DFT results

- surface reaction Al(acac)(ads) → Al(ads) + acac(ads) on Ru(0001), acac: acetylacetonate: harmonic transition-state theory on optB88-vdW//rev-vdW-DF2 (remark: the same calculation in rev-vdW-DF2 missed its lab check on barriers; DFT didn't follow the whole path) 200 °C forward rate constant, log10(k/s⁻¹) -0.1, 300 °C forward rate constant, log10(k/s⁻¹) 2.2, 400 °C forward rate constant, log10(k/s⁻¹) 3.8, lg(k_rev/s⁻¹) at 300 °C, site-normalised, unit coverages 10.2